DFT results

compound	case	functional	remark	result
F as an interstitial at the interface of NiGe(212) on Ge(001)	1.55×10¹⁴ per cm²	HSE06 hybrid DFT	another sort of site lies lower; the contact is strongly strained; an idealized interface; the same calculation in r2SCAN failed its lab check	segregation energy relative to bulk germanium -1.41 eV; interface segregation energy with respect to a bulk-like site in NiGe -2.62 eV; solute partitioning energy from germanium into NiGe 1.21 eV
substitutional Ge on the Ga site at the As-terminated ErAs(001)/GaAs(001) interface	areal density 0.78 × 10¹⁴ cm⁻²	r2SCAN meta-GGA	the reference site may not be converged; an idealized interface; this method failed its lab check on Si and Ge	interface segregation energy with respect to a bulk-like site in GaAs -0.73 eV
C→O substitution at the TiC(111)∥4H-SiC(000-1) interface	areal density 3.05 × 10¹⁴ cm⁻²	r2SCAN meta-GGA	a lone dopant may differ; an idealized interface; this method failed its lab check on Si and Ge	E_seg (bulk 4H-SiC → interface) -3.02 eV; interface segregation energy with respect to a bulk-like site in TiC 1.10 eV; impurity partitioning energy in TiC with respect to bulk 4H-SiC -4.12 eV; ΔSBH for electrons (doped − undoped) 0.08 eV
Co substituting for Ti at the interface between C49-TiSi2(010) and Si0.5Ge0.5(001)	areal density 1.62 × 10¹⁴ cm⁻²	r2SCAN meta-GGA	another sort of site lies lower; an idealized interface; this method failed its lab check	ΔE_seg from C49-TiSi2 -1.70 eV; ΔSBH for electrons (doped − undoped) -0.03 eV
Fe in place of Al or Ga at the interface of Al0.25Ga0.75As on GaAs(001)	1.56×10¹⁴ per cm²	HSE06 hybrid DFT	-	interface segregation energy with respect to a bulk-like site in GaAs -0.01 eV; interface segregation energy with respect to a bulk-like site in Al0.25Ga0.75As -0.01 eV; energy of partitioning from GaAs into Al0.25Ga0.75As 0.00 eV; band offset shift (Al0.25Ga0.75As − GaAs) 0.01 eV
Bi_Si at the C54-TiSi2(010)/Si(001) interface	areal density 1.35 × 10¹⁴ cm⁻²	HSE06 hybrid DFT	the contact is strongly strained; the reference site may not be converged; an idealized interface; the same calculation in r2SCAN failed its lab check	segregation energy relative to bulk silicon -1.29 eV; interface segregation energy relative to bulk C54-TiSi2 -1.22 eV; partition energy between C54-TiSi2 and Si (E in C54-TiSi2 minus E in Si) -0.07 eV
As in place of Si at the interface of MoSi2(110) on Si(001)	0.56×10¹⁴ per cm²	r2SCAN meta-GGA	the reference site may not be converged; an idealized interface; this method failed its lab check	segregation energy relative to bulk silicon -0.81 eV; interface segregation energy with respect to a bulk-like site in MoSi2 -1.48 eV
Pd-for-Ni substitution at the NiSi/Si interface, NiSi(101) ∥ Si(111)	areal density 1.95 × 10¹⁴ cm⁻²	HSE06 hybrid DFT	a nearly equal site gives another shift; an idealized interface; the same calculation in r2SCAN failed its lab check	interface segregation energy with respect to a bulk-like site in NiSi -0.12 eV; ΔSBH for electrons (doped − undoped) -0.02 eV